Calculated properties

With PBE+D3(BJ), we obtain for MoWS3Te [P3m1, trigonal] a cell volume per atom of 18.9 Å³/atom.
With SevenNet-l3i5+D3(BJ) (machine-learned potential), we obtain for Mg2GeTiO6 [Cc, monoclinic] a polycrystalline shear modulus in the Voigt-Reuss-Hill approximation of 42.14 GPa, a modulus of elasticity (Hill average) of 111.1 GPa, a Voigt-Reuss-Hill Poisson ratio ν_VRH of 0.318, a speed of sound (longitudinal, polycrystalline) of 6.617 km/s, a v_t (polycrystal) of 3.417 km/s and a Debye temperature Θ_D from the average sound velocity of 494.8 K.
With DFT (PBE), we obtain for TiHfN2 [P-6m2, hexagonal] (biaxially strained by -1% in the (11-20) plane) a theoretical E_gap of 0.00 eV.
Calculations on Co6WAl [P4/mmm, tetragonal] with DFT (PBEsol) yield a mean density of states in a window of roughly ±0.2 eV centred on E_F of 1.141 states/eV per atom, a near-E_F spin polarization of -22.57 % and a highest spin moment of any atom of 0.463 Bohr magnetons.
Calculations on Sn3N4 (tin nitride) [I-43d, cubic] with HSE06@PBE yield a theoretical E_gap of 1.04 eV. When Sn3N4 (γ, spinel, Fd-3m) is measured, the band gap is 1.55 eV.
Calculations on Tl3AsSe2S [Cm] (-1.6% uniaxial strain along [001]) with DFT-LDA (remark: doubtful: the gap is so narrow that the bands may be inverted) yield a harmonic average of the effective mass of holes over crystal directions of 0.247 m₀.
With DFT (PBE), we obtain for FeMn [Pm-3m] a magnetization M of 1.56 μ_B/atom.
With rev-vdW-DF2, we obtain for W4Se5Te3 [Pm, monoclinic] (remark: doubtful) an average electron effective mass of 0.60 m₀.